According to r²SCAN, NiPdIn2 (space group C2/m) has an incompressibility of 110 GPa.